Simulation summary

DFT-r2SCAN gives a Be atom occupying a Fe lattice site (Be_{Fe}) in L12 Fe3Ga (8.33% Be) a DOS near EF (about ±0.4 eV) of 0.447 states/eV per atom, a near-EF spin polarization of -28.93 %, a total spin moment ms of the cell of 26.21 Bohr magnetons and a largest single-site spin moment (m_max) of 2.534 Bohr magnetons.
HISS predicts that a Br atom occupying a Te lattice site (Br_{Te}) (site 2 of 2) in palladium ditelluride in Pnma (1 in 16) has a DOS near EF (about ±0.4 eV) of 0.337 states/eV per atom.
r2SCAN+SOC predicts that Ba5Mg4In4 in C2/m has a DOS near EF (about ±0.4 eV) of 0.769 states/eV per atom.
DFT-HSE06 gives neutral C on the N site (C_{N}) in Y6C2N in C2/m (36-atom cell) a DOS near EF (about ±0.4 eV) of 0.500 states/eV per atom.
DFT-r2SCAN predicts that LiFeO3 in Pnna (remark: not the ground state) has a DOS near EF (about ±0.4 eV) of 0.080 states/eV per atom, a near-EF spin polarization of -87.86 % and a largest single-site spin moment (m_max) of 2.304 Bohr magnetons.
DFT-PBEsol predicts that a Ga atom occupying an Al lattice site (Ga_{Al}) (site 2 of 3) in Ru6Al5P in C2/m (1 in 10) has a DOS near EF (about ±0.4 eV) of 0.580 states/eV per atom.
r2SCAN-L gives a neutral Mo vacancy defect (Vac_{Mo}) (14-fold site) in dimolybdenum nitride in Pmmn (24-atom cell) a DOS near EF (about ±0.4 eV) of 0.521 states/eV per atom.
DFT-r2SCAN predicts that Ti2Pd3In in P-3m1 has a DOS near EF (about ±0.4 eV) of 0.856 states/eV per atom.